DFT results

crystal; space group; method; result
AgInSnO4; I-4, No. 82; r2SCAN; "crystallographic density Dx 5.285 g/cc; mean nearest-neighbour (NN) spacing 2.029 Å; cell length a 5.466 Å; c-axis length 8.527 Å; ⟨dNN⟩ (In site, 4-fold coordination) 2.052 Å"
Hf2Ru; P-3m1; r2SCAN; "crystallographic density Dx 13.89 g/cc; mean nearest-neighbour (NN) spacing 2.788 Å; cell length a 4.729 Å; c-axis length 5.657 Å; ⟨dNN⟩ (Hf site, 8-fold coordination) 2.883 Å"
HfRh; Cmcm, No. 63; r2SCAN; "crystallographic density Dx 13.33 g/cc; mean nearest-neighbour (NN) spacing 2.660 Å; cell length a 3.143 Å; b lattice parameter 10.01 Å; c-axis length 4.460 Å; ⟨dNN⟩ (Rh site, 9-fold coordination) 2.799 Å"
La2B; R-3m, No. 166; PBEsol; "crystallographic density Dx 5.752 g/cc; mean nearest-neighbour (NN) spacing 2.672 Å; cell length a 3.842 Å; c-axis length 19.55 Å; ⟨dNN⟩ (La site, 3-fold coordination) 2.672 Å"
Y2AlGaW2O12; P-3; r2SCAN; "crystallographic density Dx 6.873 g/cc; mean nearest-neighbour (NN) spacing 1.902 Å; cell length a 5.213 Å; c-axis length 8.562 Å; ⟨dNN⟩ (Y site, 6-fold coordination) 2.307 Å"
CsNa2Au3Bi2; R-3m, No. 166; r2SCAN; "crystallographic density Dx 8.004 g/cc; mean nearest-neighbour (NN) spacing 3.030 Å; cell length a 5.867 Å; ⟨dNN⟩ (Na site, 14-fold coordination) 3.620 Å"
V2In2N; R-3m, No. 166; r2SCAN; "crystallographic density Dx 7.301 g/cc; mean nearest-neighbour (NN) spacing 2.337 Å; cell length a 3.158 Å; c-axis length 27.30 Å; ⟨dNN⟩ (V site, 3-fold coordination) 2.016 Å"
SrMgAu2Si2; P-3m1, No. 164; r2SCAN; "crystallographic density Dx 7.661 g/cc; mean nearest-neighbour (NN) spacing 2.703 Å; cell length a 4.339 Å; c-axis length 7.472 Å; ⟨dNN⟩ (Au site, 7-fold coordination) 2.730 Å"